Computed values

crystal; symmetry; functional; density of states within about 0.2 eV of the Fermi level [states/eV per atom]; spin polarisation near the Fermi level [%]; largest spin moment on one atom [μB]
CsTiICl2; P4/mmm; LDA (VWN); 0.856; 99.25; 1.523